At the r2SCAN+SOC level, Ba substituting for La in La2Cu2O5 (P42/m) (1 in 8) (remark: doubtful: it includes the strain energy of another functional's geometry) shows a substitutional energy of 3.01 eV.

At the DFT-LDA level, the (100) surface of calcium iridium boride (CaIrB) (#12) (10.5 Å film) shows a work function of 3.83 eV.

At the r2SCAN meta-GGA level, TaWCr2 (Fm-3m) shows a formation energy per atom of 0.09 eV per atom.

At the r2SCAN meta-GGA level, a slab model of the (101̄0) surface of manganese aluminum oxide (Mn₂AlO₆) (about 8 Å thick (on the ordered crystal's own axes), with Cr for the outermost Mn) (remark: doubtful) shows a largest atomic spin magnetic moment of 2.418 μ_B.

According to DFT (PBEsol), a chlorine substitutional on oxygen (Cl_O) (2-fold site) in sodium cadmium vanadium oxide (NaCdVO₄) (#63) (1 in 16) (remark: doubtful: differences from other cells or methods may come from unequal k-meshes, smearings or other settings) has a largest atomic spin magnetic moment of 0.630 μ_B.

According to SevenNet-0 (machine-learned potential), a molybdenum substitutional on tantalum (MoTa) (site 1 of 3) in a sheet of tantalum sulfide (Ta₅S₈) (1 in 10) has a substitutional energy of 0.39 eV.

At the DFT-LDA level, the (112̄0) surface of mercury zinc telluride (HgZn₂Te₃) (#156) (6.6 Å film) shows an electron affinity χ of 3.85 eV.

According to r2SCAN+SOC, Hf₃CP (#63) has a density of states within about 0.4 eV of the Fermi energy of 0.346 states/eV per atom.

According to r2SCAN+SOC, Mg substituting for Bi in La2BiO2 (I4/mmm) (20% Mg) has a density of states within about 0.4 eV of the Fermi energy of 0.214 states/eV per atom.

According to rVV10, a sheet of Ta2Pt3S2Se8 (C2/m) (2 layers) has a cleaving energy of 0.50 J m⁻².

At the r2SCAN meta-GGA level, the (101) surface of Ta₂Pt intermetallic (#140) (12.0 Å film) shows a specific surface energy of 2.71 J m⁻².

According to r2SCAN meta-GGA, zinc tantalum fluoride (ZnTaF₆) (#71) has a cell volume per atom of 16.0 Å^3/atom.

At the r2SCAN meta-GGA level, Sc2VO5 (I-4) shows a largest atomic spin magnetic moment of 1.008 μ_B.

At the r2SCAN meta-GGA level, a sulfur substitutional on tellurium (STe) in YLaO₂Te (#107) (1 in 5) shows a unit cell dimension a of 3.997 Å, a c-axis lattice parameter of 12.79 Å, an avg. dopant–NN distance (22 neighbors) of 3.753 Å and a volumetric strain based on volume per atom of -1.743 %.

According to HSE06 hybrid DFT, the (110) surface of PtNiAl₂ intermetallic (#225) (6.3 Å film) has a calculated band gap of 0.00 eV.

According to PET-MAD-S 1.6 (machine-learned potential), the (11-20) surface of In2AlNAs2 (P3m1) (7.9 Å film) has a specific surface energy of 0.54 J m⁻².

At the r2SCAN meta-GGA level, a rhenium substitutional on mercury (ReHg) in zinc-blende HgSe (1 in 16) shows a unit cell dimension a of 6.170 Å, an avg. dopant–NN distance (4 neighbors) of 2.378 Å and a volumetric strain based on volume per atom of -0.672 %.

At the DFT (PBEsol) level, strontium tin sulfide (Sr₂SnS₃) (#15) shows a formation energy per atom of -1.60 eV per atom.

According to r2SCAN meta-GGA, the (110) surface of MgPtPdGe (F-43m) (6.6 Å film) has a specific surface energy of 0.88 J m⁻².

At the N12 level, a nickel substitutional on gold (NiAu) in L12 Cu₃Au (#221) (1 in 8) (remark: doubtful) shows a substitutional energy of 0.25 eV.

According to DFT (PBEsol), the Fe₂Na₂OSe₂ (100) surface (#139) (4.0 Å film) has a density of states within about 0.2 eV of the Fermi energy of 0.267 states/eV per atom, a spin polarisation near the Fermi level of -63.95 % and a largest atomic spin magnetic moment of 3.179 μ_B.

According to r2SCAN meta-GGA, a neutral nitrogen-site vacancy (VN) (site 4 of 4) in Al₃N₂P (#8) (36-atom cell, from the pure elements) has a formation energy of 4.42 eV.

According to DFT (PBEsol), a chlorine substitutional on carbon (ClC) (4-fold site) in Al₈C₃N₄ (#166) (1 in 12) has a substitutional energy of 1.14 eV.

At the r2SCAN meta-GGA level, the (001) surface of Pd₈AuIn₂ intermetallic (#71) (12.0 Å film) shows a specific surface energy of 1.52 J m⁻².